Formula & Symmetry & System & Theory & Remark & Result \\
\hline
Cr$_{5}$RbS$_{8}$ & C2/m & +1% biaxial strain in the (001) plane & hybrid DFT (HSE06) & - & calculated band gap 1.6 eV \\
Al$_{4}$InAsPSb$_{3}$ & Cm & - & SOGGA11-X & - & calculated smallest direct gap 3.132 eV \\
Ga$_{2}$Mn$_{2}$S$_{5}$ & P$\bar{3}$m1 & no spin & rev-vdW-DF2 & - & volume 17 Å³/atom \\
W3MoSe6Te2 & Pmm2 & +2.25% shear strain between [010] and [001] & r2SCAN+D3(BJ) & - & calculated smallest direct gap 0.911 eV \\
Au$_{3}$NiHf$_{8}$ & P4/mmm & - & DFT (r2SCAN) & - & energy of formation -0.4 eV/atom \\
WZrS2Se2 & P3m1 & - & r2SCAN+rVV10 & - & energy of formation -1.0 eV/atom \\
Mn$_{3}$N & P6$_{3}$22 & +1.6% biaxial strain in the (10-10) plane & DFT (r2SCAN) & doubtful & spin polarisation near the Fermi level -1.58 % \\
Cu$_{4}$Ni$_{3}$Co & Cmm2 & - & r2SCAN+rVV10 & - & density of states within about 0.2 eV of the Fermi level 0.720 states/eV per atom; spin polarisation near the Fermi level -57.23 %; largest spin moment on one atom 1.919 μB \\